DFT results

C on N's site next to C on N's site in wurtzite AlN [P63mc] (charge -1, spin 1/2, about Cs symmetry, nucleus: Al with 3 N at 1.90 to 1.91 Å and 1 C at 1.96 Å, 4.71 Å from the atom with the most spin) was studied in r2SCAN on HSE06 geometries (remark: the sign means little, as η is near 1), where its ²⁷Al CQ equals 1.33 MHz.